First-principles data

1. Pm-3m TiTc(111) contact to I4/mmm Ba4As2O(001): r2SCAN+rVV10 with HSE06 band edges (remark: this method failed a lab check: a barrier's change between two metals on one substrate) n-type SBH 0.0899 eV, p-type SBH 1.04 eV
2. Y3InO6 (Ia-3): r²SCAN E_f -3.3 eV/atom
3. Fm-3m CaF2(110)/I-4 ZnAl2Se4(100): r2SCAN+rVV10 with HSE06 band edges valence band step from ZnAl2Se4 to CaF2 -1.72 eV, conduction band step from ZnAl2Se4 to CaF2 4.54 eV
4. R-3c RhF3(10-14)/Fm-3m CaO(100): r2SCAN+rVV10 with HSE06 band edges valence band step from CaO to RhF3 -0.281 eV, conduction band step from CaO to RhF3 -2.39 eV
5. Pm-3m CuAu3(100) on R3m InSe(0001): r2SCAN+rVV10 closest atomic contact across the interface 2.55 Å, interface dipole potential 0.538 eV
6. Pa-3 PdAs2(100)/I-42m Ag2ZnSnS4(110) stack, lattice match 2: r2SCAN+rVV10 closest atomic contact across the interface 2.30 Å, interface dipole potential -0.00527 eV
7. Pm-3m PdCu3(110) on Pm-3m LaSn3(100): r2SCAN+rVV10 work per unit area to separate the interface into two free surfaces 2.73 J/m², closest atomic contact across the interface 2.54 Å, work function of PdCu3 minus that of LaSn3 -0.123 eV
8. Fm-3m MgS(100) on F-43m InP(100): r2SCAN+rVV10 work per unit area to separate the interface into two free surfaces 0.447 J/m², closest atomic contact across the interface 2.68 Å, interface dipole potential -0.701 eV
9. Sm on a CdTe(001) substrate: r2SCAN with HSE06 band edges (remark: this method failed a lab check: a barrier's change between two contacts on one III–V crystal; this method failed a lab check: a barrier's change between two nitrides or other such compounds on Si or Ge; 4f levels left out) n-type SBH -0.200 eV, p-type SBH 1.44 eV
10. Pm-3m PbTiO3(100)/P4/nmm CaHCl(001) stack: r2SCAN+rVV10 work per unit area to separate the interface into two free surfaces 0.569 J/m², closest atomic contact across the interface 2.72 Å, interface dipole potential 0.808 eV
11. Pnma CaZrO3(010)/F-43m GaP(110): r2SCAN+rVV10 with HSE06 band edges valence band step from GaP to CaZrO3 -3.13 eV, conduction band step from GaP to CaZrO3 0.286 eV
12. orthorhombic yttrium nickel boride Y2Ni3B6 (Cmmm): r²SCAN calculated band gap 0.0 eV
13. Immm RbO(011)/F-43m ZnTe(110) stack: r2SCAN+rVV10 work per unit area to separate the interface into two free surfaces 0.176 J/m², closest atomic contact across the interface 3.53 Å, interface dipole potential -1.42 eV
14. In0.9375Al0.0625As0.875Sb0.125/In0.3125Al0.6875As0.6875Sb0.3125 heterojunction (substrate: GaSb(001)): HSE06 with spin–orbit coupling conduction band step from In0.9375Al0.0625As0.875Sb0.125 to In0.3125Al0.6875As0.6875Sb0.3125 0.875 eV, valence band step from In0.3125Al0.6875As0.6875Sb0.3125 to In0.9375Al0.0625As0.875Sb0.125 0.0395 eV, calculated Eg(In0.9375Al0.0625As0.875Sb0.125) 0.250 eV, calculated Eg(In0.3125Al0.6875As0.6875Sb0.3125) 1.17 eV
15. R-3m KLaO2(10-14)/Ima2 Ca2Al2O5(110): r2SCAN+rVV10 with HSE06 band edges valence band step from Ca2Al2O5 to KLaO2 0.211 eV, conduction band step from Ca2Al2O5 to KLaO2 0.0520 eV
16. Fm-3m Na2S(111) on I-42d CuInS2(110), fit 2: r2SCAN+rVV10 with HSE06 band edges valence band step from CuInS2 to Na2S -1.04 eV, conduction band step from CuInS2 to Na2S 1.36 eV
17. Na-doped Cu at 550 K: r²SCAN free energy of solute segregation to grain boundaries -0.758 eV, ΔE_seg (deepest site) -0.889 eV, volume change per solute atom 7.10 Å³
18. hexagonal zirconium sulfide Zr2S (P6_3/mmc): r²SCAN average volume per atom 20 A^3/atom
19. AlAs0.5625Sb0.4375/GaAs0.5625Sb0.4375 heterojunction (substrate: InP(001)): HSE06 with spin–orbit coupling conduction band step from AlAs0.5625Sb0.4375 to GaAs0.5625Sb0.4375 -0.377 eV, valence band step from GaAs0.5625Sb0.4375 to AlAs0.5625Sb0.4375 -0.485 eV, calculated Eg(AlAs0.5625Sb0.4375) 1.55 eV, calculated Eg(GaAs0.5625Sb0.4375) 0.690 eV
20. Pnma GeS(100)/Fmmm Cs2P3(111) stack: r2SCAN+rVV10 work per unit area to separate the interface into two free surfaces 0.370 J/m², closest atomic contact across the interface 2.56 Å, interface dipole potential 1.59 eV
21. Im-3m Nb(110)/P4_2/m La2Pd2O5(100) stack: r2SCAN+rVV10 closest atomic contact across the interface 2.00 Å, interface dipole potential 1.37 eV
22. Fm-3m Ag(111) on R-3 La4Ti3O12(0001): r2SCAN+rVV10 closest atomic contact across the interface 2.68 Å, interface dipole potential 1.87 eV
23. R-3m NaScO2(0001)/F-43m AlAs(110) stack: r2SCAN+rVV10 work per unit area to separate the interface into two free surfaces 0.375 J/m², closest atomic contact across the interface 2.89 Å, interface dipole potential -2.10 eV
24. Al(111)/YF3(111) (β-YF3 type): r2SCAN+rVV10 interfacial spacing d 1.85 Å